| compound | symmetry | case | experiment | theory | remark | surface energy σ [J/m2] |
|---|---|---|---|---|---|---|
| Pb3S2Se | C2/c | (010) surface, 19.0 Å thick film | - | PET-MAD-S 1.6 (machine-learned potential) | - | 0.40 |
| Al4CuPt | C2/m | (001) surface, 14.1 Å thick film | - | r2SCAN | - | 1.88 |
| CaPdCuZn | R3m | (11-20) surface, 6.4 Å film | - | r2SCAN | - | 1.10 |
| hexagonal Ta2N | P-31m | (10-11) surface, 6.7 Å thick film | - | vdW-DF-cx | doubtful: it includes the strain energy of another functional's geometry | 3.46 |
| CaO | P6_3/mmc | (10-10) surface, 10.3 Å thick film | CaO (Fm-3m): mean surface energy = 1.31 J/m² (296 K, total surface energy, heat of solution) | MACE-MPA-0 (machine-learned potential) | - | 0.70 |
| CoIr3Ru3 | R3m | (11-20) surface, 4.0 Å thick film | - | r2SCAN | doubtful | 2.92 |
| GaAu2BaGe | P4/nmm | (100) surface, 6.9 Å thick film | - | PET-OMat-S (machine-learned potential) | - | 0.59 |
| ZnFe | P4/mmm | (110) surface, 7.1 Å thick film | - | r2SCAN+rVV10 | doubtful: it includes the strain energy of another functional's geometry | 2.10 |
| In4GeS3 | I4/mmm | (100) surface, 13.9 Å thick film | - | PET-MAD-S 1.6 (machine-learned potential) | - | 0.32 |
| Ag4Cu3 | C2/m | (001) surface, 22.6 Å film | - | SevenNet-0 (machine-learned potential) | - | 0.77 |
| MgRb2Cl2Br2 | I4/mmm | (100) surface, 12.5 Å thick film | - | r2SCAN+rVV10 | doubtful: it includes the strain energy of another functional's geometry | 0.31 |
| Co3Fe2Mn2 | I4/mmm | (001) surface, 9.9 Å thick film | - | r2SCAN | - | 0.66 |
| AlGaAsSb | R3m | (11-20) surface, 4.2 Å thick film | - | LDA | doubtful: it includes the strain energy of another functional's geometry | 0.59 |
| Pt3V2 | I4/mmm | (110) surface, 5.7 Å thick film | - | r2SCAN+SOC | doubtful: it includes the strain energy of another functional's geometry | 2.67 |
| BiCuSrSe3 | P2_1/m | (010) surface, 4.1 Å thick film | - | r2SCAN | - | 0.42 |
| Mn5Ge | Cmmm | (100) surface, 3.7 Å thick film | - | MACE-MPA-0 (machine-learned potential) | - | 2.15 |
| HfRuSb | F-43m | (110) surface, 13.2 Å film | - | r2SCAN+SOC | - | 1.54 |
| Au4Ca5Ge | P4/mmm | (110) surface, 5.0 Å thick film | - | HSE06 | doubtful: it includes the strain energy of another functional's geometry | 0.60 |
| M-type TaYO4 | - | (110) surface, 14.2 Å thick film | - | HSE06 | - | 1.11 |
| TaW2B4 | Immm | (100) surface, 7.7 Å film | - | r2SCAN | - | 3.21 |
| TiSiO4 | P6_3mc | (10-10) surface, 4.8 Å thick film | - | HSE06 | - | 1.35 |
| Sn2HgBi2 | P-1 | (001) surface, 23.0 Å film | - | HSE12 | doubtful: it includes the strain energy of another functional's geometry | 0.41 |
| AlAuNiZr | P-3m1 | (10-10) surface, 3.7 Å thick film | - | N12 | doubtful: it includes the strain energy of another functional's geometry | 2.14 |
| BiAu2Y2 | P4/mbm | (100) surface, 3.9 Å thick film | - | HSE12 | doubtful: it includes the strain energy of another functional's geometry | 0.87 |
| Au5CuSn6 | P-31m | (11-20) surface, 3.7 Å film | - | optPBE-vdW | doubtful: it includes the strain energy of another functional's geometry | 0.55 |
| Co4NiCu | P3m1 | (11-20) surface, 6.1 Å film | - | MACE-MPA-0 (machine-learned potential) | - | 2.35 |
| Sn3Ru2Ti3 | P-62m | (10-10) surface, 6.3 Å thick film | - | PBEsol | - | 1.89 |
| Ga2Mg3Ba | C2/m | (100) surface, 7.7 Å thick film | - | MACE-MPA-0 (machine-learned potential) | - | 0.54 |
| NiTiGe2 | P4/nmm | (100) surface, 3.7 Å thick film | - | HSE06 | doubtful: it includes the strain energy of another functional's geometry | 1.26 |
| Mo3Ti2 | C2/m | (100) surface, 12.7 Å thick film | - | WC | doubtful: it includes the strain energy of another functional's geometry | 2.49 |
| NiPd4Mg5 | P4/mmm | (110) surface, 8.5 Å thick film | - | HISS | doubtful: it includes the strain energy of another functional's geometry | 1.18 |
| SrGaSb | Pnma | (110) surface, 8.3 Å film | - | r2SCAN | - | 0.62 |